Simulation summary

When a vacancy on the O sublattice in ScVO$_4$ in Cmcm (8f site at (0, 0.24, 0.04), most favorable growth conditions for the defect) is calculated with r2SCAN with HSE06 band edges (remark: further charges may be stable), the formation energy with Fermi level in mid gap is 1.47 eV.
We ran r2SCAN+rVV10 with HSE06 band edges on a vacancy on the Sc sublattice in Rb$_2$TbScTe$_4$ in P2/m (at the allowed chemical potentials that minimize its formation energy) (remark: further charges may be stable) and found that its formation energy with Fermi level in mid gap is 1.78 eV.